Computed values

Task: estimate the DFT (r2SCAN) result for an O atom (bonded to 2 Ga and 1 Zn; to 2 Ga and 2 Zn without the defect; 3.69 Å from the defect) at interstitial H (charge +1; as a hydroxyl; nearest metals Ga at 2.5 Å, Zn at 2.5 Å, Ga at 2.7 Å, Ga at 3.4 Å and In at 3.4 Å) in amorphous InGaZnO4 (cooled at 270 K/ps) (remark: such values missed their lab check; a learned potential made the glass).
Answer: ¹⁷O quadrupole coupling constant (C_Q) -4.44 MHz and asymmetry parameter η of the electric field gradient tensor 0.88